Simulation summary

Within ωB97M-V/C-PCM//B3LYP-D4, the wet-chemical oxidation of the Ge-Si bond of the SiGe model cluster Ge(SiH3)2(OH)-SiH3 by AcOOH with HF in water (1 mol dm⁻³ preassociated etchant, 3 further water molecules treated explicitly, oxidation in one elementary step) (remark: this method missed its lab check; the change with temperature is unreliable; ωB97M-V's barriers for Ge and SiGe are far above those from measured etch rates) is found to have a log10 k (Eyring, per bond, k in s⁻¹, 80 °C, 1 M preassociated etchant) of 0.5.
a bilayer of GaSe-type Ga2SeTe (Se-Ga-Ga-Te from the bottom) midway between AbbA BaaB and AbbA CbbC stacking (stacking listed bottom to top, anions in uppercase) was studied in rev-vdW-DF2 (remark: not checked against measurements; sensitive to the choice of valence shells), where its stacking energy relative to AbbA BaaB equals 14.09 meV per unit cell and its interlayer separation measured between the facing planes of atoms equals 3.440 Å.
Within RPBE//rev-vdW-DF2, NiCp(NO) adsorbed on Al/Ni-terminated NiAl(110) precovered with 6.4 CH3 per nm² (0.94 nm² surface supercell) (remark: the same calculation in rev-vdW-DF2 missed its lab check on clean surfaces) is found to have a surface binding energy of the adsorbate, Eb (negative if bound) of 0.47 eV and a change in adsorbate binding energy from the clean surface (positive = weakened, negative = strengthened) of 1.05 eV.
Within HSE06, the complex formed by a substitutional Te atom and a substitutional Ga atom in diamond cubic silicon (Fd-3m, No. 227) (charge 0, spin 1/2, about C3v symmetry, nucleus: Si with 4 Si at 2.35 to 2.36 Å, 3.65 Å from the atom with the most spin, mean of 6 alike) (remark: the cell is far too small for this state; sensitive to the k-mesh; the isotropic part lacks core polarization) is found to have a ²⁹Si principal hyperfine coupling constant (smallest in magnitude) of -9.45 MHz, an intermediate-magnitude principal value of the ²⁹Si hyperfine tensor of -10.2 MHz and a largest-magnitude principal value of the ²⁹Si hyperfine tensor of -11.2 MHz.
Within RPBE ΔSCF on r2SCAN+rVV10 geometries, an F atom (bonded to C, and to Mo of the surface) of intact adsorbed CF2 on Mo(110) slab with a p(2×1) array of O adatoms in threefold-coordinated hollows (½ monolayer) (surface concentration Γ = 0.89 nm⁻²) (remark: not checked against measurements) is found to have a ΔBE(F 1s) vs. F bonded to C in CF2(g) (adsorbate-free surface work function Φ added) of -5.05 eV.
Within PBEsol on rescaled r2SCAN geometries, cleavage along a (111) plane doped with Bi at Rh sites in rhodium metal (Fm-3m, No. 225) (Γ_Bi = 4.0 nm⁻² (1 per 4 primitive 2D cells), cell charge q = 0, cleaved between atomic planes spaced by 2.19 Å) (remark: the same calculation in r2SCAN missed its lab check) is found to have a relaxed ΔW_sep per Bi atom (bulk-to-surface E_seg, negative if embrittling) of -2.48 eV and a relative change in relaxed W_sep vs. the pure crystal of -32.7 %.
a Pca2_1 HfO2 (100) slab in vacuum (6 cation layers) (bulk P ∥ c, clean slab) was studied in LDA on r2SCAN+rVV10 geometries (remark: not checked against measurements; it may have no barrier to the lower form; only metastable), where its γ_surf (mean of both faces) equals 1.91 J m⁻², its energy with respect to the bulk monoclinic (P21/c) phase equals 551.1 meV per cation and its vacuum-level difference ΔE_vac between the two sides (absolute value) equals 0.00 eV.
the hydrolytic cleavage in water of the silicon–chlorine bond on a halogen-etched silicon surface modeled as a Si(SiH3)3–Cl cluster (extra explicit H2O: 2, medium: pure water, mechanism: associative) was studied in ωB97M-V/C-PCM//B3LYP-D4 (remark: this method missed its lab check), where its ΔG of the reactant complex vs. separated reactants (25 °C) equals 25.1 kJ mol⁻¹, its Gibbs energy of the addition intermediate at 25 °C measured from the isolated reactants equals 16.9 kJ mol⁻¹, its free energy of the second transition state (Si–Cl bond breaking and hydrogen transfer) with respect to the isolated reactants at 25 °C equals 32.8 kJ mol⁻¹ and its Gibbs energy ΔG of the post-reactive complex relative to the reactants at infinite separation (25 °C) equals 26.9 kJ mol⁻¹.
A C atom (in C4H9Si; bonded to 2 H and Si, and to Si of the surface; one of 3 alike) of reacted SiMe4 (split into C4H9Si (on Si) and 3 × H (on N)) on clean β-Si3N4(0001) surface (surface concentration Γ = 0.67 nm⁻²) was studied in HSE06 ΔSCF on r2SCAN+rVV10 geometries (remark: not checked against measurements; the surface is metastable, as it has a lower form; other products may be lower), where its core-level C 1s binding-energy shift (relative to C bonded to 3 H and Si in gaseous SiMe4) equals -0.30 eV.
Within r2SCAN+rVV10 + harmonic transition-state theory on rescaled rev-vdW-DF2 geometries and vibrations, outward diffusive transport of nitrogen at the stepped (10-15)-oriented Ru surface (1.0 N/nm², most stable site at 2.15–4.3 Å depth → most stable site at depth ≤ 2.15 Å) (remark: the same calculation in rev-vdW-DF2 missed its lab check) is found to have a log₁₀(k/s⁻¹) at 200 °C of 0.9, a log₁₀(k/s⁻¹) at 300 °C of 3.0 and a log₁₀(k/s⁻¹) at 400 °C of 4.4.
Within HSE06, an interfacial N dangling bond backed by three Ga, with F added, in Si3N4 on the polar faces of GaN (1.0 Å deep in GaN, interface 2, N-face (000-1) GaN/Si3N4) (remark: one site in one model; the site was built around H, so may be tight; a lower structure may be missing; the passivant doesn't stay bonded at the defect; the defect moves or rebonds away from this site; its depth differs with its charge; not checked against measurements) is found to have a F trapping energy relative to the F interstitial 4.9 Å into GaN (positive = bound), EF at the gap center of GaN of 2.75 eV and an E_bind(F) w.r.t. F_i 4.9 Å into GaN, positive if bound, EF at CBM(GaN) of 2.75 eV.
The reaction O-H* + O-Ta(NMe2)4* → (O)2Ta(NMe2)3* + HNMe2 (later ligand exchange; following O-H* + Ta(NMe2)5 → O-Ta(NMe2)4* + HNMe2; the grafted Ta is bonded to two O of the surface) on monoclinic ZrO2(001) bearing 7.5 bridging OH per nm² (hydroxylated) (1.07 nm² surface cell) was studied in rev-vdW-DF2//r2SCAN+rVV10 (remark: not checked against measurements), where its energy of reaction to the separated products at the best site found equals 0.52 eV and its reaction energy to the bound products, pre-desorption equals -0.54 eV.